Formula	Space group	Theory	Remark	Formation energy from the elements [eV/atom]
hexagonal Ta<sub>2</sub>VN<sub>3</sub>	P-62m, #189	PBEsol	-	-1.35
triclinic CdSnSiGeO<sub>7</sub>	P1, #1	PBE	doubtful: it includes the strain energy of another functional's geometry	-1.80
monoclinic Al<sub>3</sub>InGa<sub>2</sub>P<sub>2</sub>Sb<sub>4</sub>	C2, #5	r2SCAN+rVV10	doubtful: it includes the strain energy of another functional's geometry	-0.29
monoclinic In<sub>6</sub>P<sub>2</sub>As<sub>2</sub>BiSb	C2, #5	PBEsol	-	-0.09